GGA-PBEsol predicts that a (100) surface slab of Ti3Ru4Al (approximately 9 Å thick, {110} in cubic notation) has a mean density of states in a window of roughly ±0.2 eV centred on EF of 0.681 states/eV per atom. r2SCAN meta-GGA predicts that Mo substituting for Cr (site 2 of 4) in Ta3Cr8Ga (P3m1) (1 in 24) has a ΔE_sub of 0.1 eV. r2SCAN meta-GGA predicts that substitutional sulfur on the selenium site (S(Se)) (site 2 of 4) in a sheet of Hf2ZrTiSe8 (1 of 16 replaced) has a unit-cell parameter a of 6.449 Å, a b of 7.449 Å, a thickness t measured between outermost atomic centres of 3.151 Å, a ⟨d⟩ from the doped site to its 3 NNs of 2.507 Å and a ΔA_atom/A_atom of -0.445 %. HSE06 hybrid DFT predicts that Mg substituting for Co in La2CoAlO6 (R-3) (1 in 4) (remark: doubtful: the cells may be in different spin or electronic states, so their differences needn't come from the stated change) has a calculated maximum gap around the Fermi energy of 3.238 eV. HSE06 hybrid DFT gives a (100)-oriented NaAg2Cl3 surface (I4/mmm) (film 7.8 angstroms in thickness) a mean nearest-neighbor separation of 2.675 Å, a film thickness measured between the outermost atomic centers of 6.215 Å and a min. internuclear distance of 2.607 Å. WC gives a (101)-oriented Ag2Cu3 surface (P4/mmm) (film 8.3 angstroms in thickness) (remark: doubtful) a mean density of states in a window of roughly ±0.2 eV centred on EF of 0.327 states/eV per atom. M06-2X gives Al3GaSe4TeS (Pm) a calculated bandgap of 5.1 eV. r2SCAN meta-GGA predicts that a (110)-oriented UTi2O6 surface (C2/m) (film 6.8 angstroms in thickness) has an E_vac − E_VBM of 4.8 eV. HSEsol+SOC predicts that a (100) surface slab of RuIn3 (roughly 7 Å in thickness, outermost In sites occupied by Ga) has a calculated bandgap of 0.0 eV. PET-OMAD-S (machine-learned potential) gives the (110) surface of CaPSe3 (P21/c) (9.0 Å film) a γ_surf of 0.5 J m⁻². r2SCAN meta-GGA predicts that a (001)-oriented Fe3Pt2Pd surface (P2/m) (film 6.5 angstroms in thickness) (remark: doubtful: it includes the strain energy of another functional's geometry) has a γ_surf of 1.8 J m⁻². TM predicts that MgTiNi (P4/nmm) has a mean density of states in a window of roughly ±0.2 eV centred on EF of 0.871 states/eV per atom. r2SCAN meta-GGA predicts that a neutral Ti-on-Zn antisite in Ti4ZnN2 (Cmcm) (42-atom cell) has a mean radial shift ⟨Δr⟩ of the defect's first neighbours (negative if inward) of -0.004 Å and a maximum atomic displacement in the host lattice of 0.048 Å. r2SCAN meta-GGA predicts that CuGe2P3 (Cc) has a unit-cell parameter a of 6.535 Å, a b of 11.35 Å and a lattice constant c of 6.549 Å. r2SCAN meta-GGA predicts that substitutional tellurium on the copper site (Te(Cu)) in CuPN2 (I-42d) (1 of 8 replaced) has a net μ_spin per cell of 1 μB and a max. atomic spin moment ms of 0.185 μB. BLYP predicts that ScTaAu8 (P4/m) has a mean density of states in a window of roughly ±0.4 eV centred on EF of 0.458 states/eV per atom and an E_mix (ref. TaAu4 and ScAu4, both I4/m) of -18.39 meV atom⁻¹. rMS-RPBEl predicts that a neutral vacant platinum site (Vac(Pt)) in Mg3Y3Pt2Cu (P31m) (27-atom simulation cell, with respect to the elemental phases) (remark: doubtful: it includes the strain energy of another functional's geometry) has an E_f of 2.9 eV. MACE-MPA-0 (machine-learned potential) predicts that Sr2Sb2O7 (strontium pyroantimonate) (Cmcm) has a formation enthalpy of -2.2 eV atom⁻¹. r2SCAN meta-GGA gives a (110)-oriented MoRu2Al surface (P4/mmm) (film 6.3 angstroms in thickness) a γ_surf of 2.7 J m⁻². HSE06 hybrid DFT gives BaCa4Te5 (C2/m) a mean Te–neighbor distance (6 nearest neighbors) of 3.262 Å. HISS gives Nb2Co3Cu (R-3m) (remark: doubtful: a missing or small moment may come from starting with too little spin, or none) a mean density of states in a window of roughly ±0.4 eV centred on EF of 0.604 states/eV per atom. HISS predicts that substitutional phosphorus on the oxygen site (P(O)) (next to 4 Sn) in a sheet of Sn3CuO4 (1 of 16 replaced) has a mean density of states in a window of roughly ±0.4 eV centred on EF of 0.228 states/eV per atom. HSE06 hybrid DFT gives a neutral vacant oxygen site (Vac(O)) (site 1 of 3) in ZrTi2O6 (C2) (cell size N_atoms = 36) a calculated maximum gap around the Fermi energy of 3.333 eV and a calculated energy gap between occupied and unoccupied states of 2.093 eV. GGA-PBEsol predicts that K3Na2I5 (Immm) has a lowest zone-center optical phonon frequency (negative if imaginary) of 27.61 1/cm.